Computed values

Within SCAN, CuPbAlAs2 (Pmmm) is found to have a density of states within about 0.2 eV of the Fermi level of 0.341 states/eV per atom.
In4AuSb5 (Cm) was studied in DFT-PBE, where its volume equals 35.1 Å³/atom.
Within DFT (LDA), ScIn₃O₆ (R3, rhombohedral) is found to have a mean electron effective mass of 0.26 m_e.
SrPbSn₂O₆ (I-42m, tetragonal) was studied in DFT-PBE, where its formation energy equals -1.80 eV/atom.
ordered Sn₀.₇₅Ge₀.₂₅O₂ (Immm, orthorhombic) (+1.5% biaxial strain parallel to (100), zero out-of-plane strain) was studied in DFT-PBEsol, where its hole mass (harmonic mean over directions) equals 1.418 m_e, its energy relative to the unstrained cell equals 5.523 meV/atom and its mean in-plane stress, positive in tension equals 5.389 GPa.
Within HSE06@PBE, a sheet of SnBiSbTe₄ (ε_biax = +3% in plane) is found to have a theoretical band gap of 0.78 eV.
Within DFT-PBEsol, RbInS₂ (I-42d, tetragonal) is found to have a hole mass (harmonic mean over directions) of 0.760 m_e.
Within DFT-PBEsol, hexagonal Ag2O (P-3m1) (+3% biaxial strain in the (0001) plane) is found to have a theoretical band gap of 0.00 eV. In experiments on unstrained Ag2O (Pn-3m), the band gap is 1.2 eV (approximate value).
C49 HfSi₂ was studied in DFT-r2SCAN, where its density of states within about 0.2 eV of the Fermi level equals 0.225 states/eV per atom.
β-tin-type InSb (I-4m2, tetragonal) (under biaxial strain of +1% in the (001) plane) was studied in DFT-r2SCAN, where its density of states within about 0.2 eV of the Fermi level equals 0.392 states/eV per atom, its mean Fermi velocity equals 12.57 10⁵ m/s, its energy relative to the unstrained cell equals 1.687 meV/atom and its mean in-plane stress, positive in tension equals 0.926 GPa.
Within DFT-PBE, NiIn₂ (I4/mcm, tetragonal) is found to have a formation energy of -0.12 eV/atom.
Within DFT-PBEsol, ordered Ge₀.₅Si₂.₅N₄ (I-4, tetragonal) (+3% biaxial strain parallel to (001), zero out-of-plane strain) is found to have a mean distance to the nearest neighbour of 1.783 Å, a shortest distance from Ge to its first shell of neighbours of 1.870 Å and a longest distance from Ge to its first shell of neighbours of 1.870 Å.